Simulation summary

* BF adsorbed on Mo(321): rev-vdW-DF2 net Bader charge on the adsorbate -0.62 e, work function change on adsorption (one adsorbate per 1.11 nm²) 0.15 eV, highest harmonic wavenumber of the adsorbate 1104 cm-1
* CHF3 adsorbed on Si(100)-(2×1), with one OH and one H on each dimer, and every OH on the same side of the row, coverage 0.85 per nm², intact: r2SCAN+rVV10 net Bader charge on the adsorbate -0.03 e, vacuum level shift on adsorption 0.02 eV
* BuSH adsorbed on amorphous SiO2 with 2.1 OSiMe3 and 2.1 OH per nm², coverage 0.69 per nm², intact: r2SCAN+rVV10 (remark: one small patch, and a learned potential made the glass; the surface is metastable, as it has a lower form) net Bader charge on the adsorbate 0.03 e, vacuum level shift on adsorption -0.18 eV
* InMe3 adsorbed on β-Si3N4(0001) with 6.0 F and 6.0 NH per nm², coverage 0.67 per nm², intact: r2SCAN+rVV10 net Bader charge on the adsorbate 0.03 e, vacuum level shift on adsorption 0.09 eV
* CH(ads) on HfSi(210) (Si-term., b < c < a): rev-vdW-DF2 net Bader charge on the adsorbate -1.54 e, work function change on adsorption (one adsorbate per 1.07 nm²) 0.01 eV, highest harmonic wavenumber of the adsorbate 3000 cm-1
* cyclo[CH2CH2CH2CH2CH2CH] adsorbed on Si-terminated C54-TiSi2(111): rev-vdW-DF2 net Bader charge on the adsorbate -0.63 e, work function change on adsorption (one adsorbate per 1.36 nm²) -0.41 eV, highest harmonic wavenumber of the adsorbate 2969 cm-1
* adsorbed CHCHCH on Si-terminated CoSi2(111): rev-vdW-DF2 net Bader charge on the adsorbate -1.42 e, work function change on adsorption (one adsorbate per 1.12 nm²) -0.50 eV, highest harmonic wavenumber of the adsorbate 3084 cm-1
* OH on Al-terminated RuAl(100) with 20.5 O atoms per nm² preadsorbed, 1.07 nm² cell: rev-vdW-DF2 (remark: the surface itself rearranges; the layer rearranges into a higher form than its reference, and a lower one may exist; an adsorbed state may be short-lived; the layer has a lower arrangement that the search missed; may include a further rebuilding of the surface) net Bader charge on the adsorbate -0.90 e, work function change on adsorption 0.04 eV, highest harmonic wavenumber of the adsorbate 2045 cm-1
* ZnEt2 adsorbed on bare rutile TiO2(110), coverage 0.87 per nm², intact: r2SCAN+rVV10 (remark: at best metastable, as a reacted form is lower in r2SCAN+rVV10) net Bader charge on the adsorbate 0.06 e, vacuum level shift on adsorption -0.13 eV
* WOCl4 adsorbed on Ru(0001), with a quarter layer of O in hcp hollows (2×2), coverage 0.99 per nm², intact: r2SCAN+rVV10 (remark: at best metastable, as a reacted form is lower in r2SCAN+rVV10) net Bader charge on the adsorbate -0.52 e, work function change on adsorption 0.58 eV
* CuCl adsorbed on Al-terminated θ-CuAl2(001) precovered with 2.7 Al per nm², 1.46 nm² cell: rev-vdW-DF2 (remark: the surface itself rearranges; an adsorbed state may be short-lived) net Bader charge on the adsorbate -1.95 e, work function change on adsorption 0.14 eV, highest harmonic wavenumber of the adsorbate 275 cm-1
* HCOOH on C-precovered Rh(111) (4.0 C/nm²), 1.01 nm² cell: rev-vdW-DF2 net Bader charge on the adsorbate 0.02 e, work function change on adsorption -0.70 eV, highest harmonic wavenumber of the adsorbate 3014 cm-1
* O3 on a free-standing MoS2 monolayer, coverage 0.72 per nm², intact: r2SCAN+rVV10 (remark: at best metastable, as a reacted form is lower in r2SCAN+rVV10) net Bader charge on the adsorbate -0.11 e, vacuum level shift on adsorption 0.11 eV
* Al(CH3) adsorbed on the Al/Co-terminated CoAl(110) surface: rev-vdW-DF2 net Bader charge on the adsorbate 0.90 e, work function change on adsorption (one adsorbate per 0.91 nm²) -0.28 eV, highest harmonic wavenumber of the adsorbate 3018 cm-1
* Si2H6 adsorbed on bare Co(0001), coverage 1.19 per nm², intact: r2SCAN+rVV10 (remark: partly dissociated, with a bond stretched by over 18%; at best metastable, as a reacted form is lower in r2SCAN+rVV10; some Bader basins are ill defined) net Bader charge on the adsorbate -0.04 e
* RuCp2 adsorbed on bare In0.5Ga0.5As(110), coverage 0.69 per nm², intact: r2SCAN+rVV10 (remark: the alloy is an ordered stand-in) net Bader charge on the adsorbate 0.01 e, vacuum level shift on adsorption -0.59 eV
* CF3COOH on an unpassivated Ge(100) wafer surface, p(2×2) with buckled dimers, coverage 0.78 per nm², intact: r2SCAN+rVV10 net Bader charge on the adsorbate -0.97 e, vacuum level shift on adsorption 0.32 eV
* CH3C(CH2)N on Si-terminated h-MoSi2(10-11): rev-vdW-DF2 net Bader charge on the adsorbate -1.33 e, work function change on adsorption (one adsorbate per 1.07 nm²) -0.77 eV, highest harmonic wavenumber of the adsorbate 3022 cm-1
* MoH2(cyclo[CCHCHCHCH])Cp adsorbed on Si-terminated Mo5Si3(110): rev-vdW-DF2 net Bader charge on the adsorbate -0.52 e, work function change on adsorption (one adsorbate per 1.68 nm²) -0.88 eV, highest harmonic wavenumber of the adsorbate 3160 cm-1
* atomic F adsorbed on AlN(10-10), with one F on each top Al and one H on each top N, coverage 1.08 per nm²: r2SCAN+rVV10 (remark: a bond of the surface opens) net Bader charge on the adsorbate -0.90 e, vacuum level shift on adsorption -0.06 eV, magnitude of the adsorbate's Hirshfeld spin moment 0.00 μB
* H2O2 on the TiN(111) surface passivated by a complete layer of NH where the next N layer would be, coverage 1.08 per nm², intact: r2SCAN+rVV10 (remark: an idealized termination; at best metastable, as a reacted form is lower in r2SCAN+rVV10) net Bader charge on the adsorbate -0.04 e, work function change on adsorption 0.35 eV
* MeNH2 adsorbed on bare NiAl(110), coverage 1.08 per nm², intact: r2SCAN+rVV10 net Bader charge on the adsorbate -0.06 e, work function change on adsorption -1.14 eV
* adsorbed HCOOH on bare W(110), coverage 0.88 per nm², intact: r2SCAN+rVV10 net Bader charge on the adsorbate -1.07 e, work function change on adsorption -0.55 eV
* O3 adsorbed on fluorinated bixbyite Y2O3(111) with 3.1 bridging F per nm², coverage 0.52 per nm², intact: r2SCAN+rVV10 (remark: the gap nearly closes, so it's sensitive to the cell and method) net Bader charge on the adsorbate -0.44 e, vacuum level shift on adsorption 0.12 eV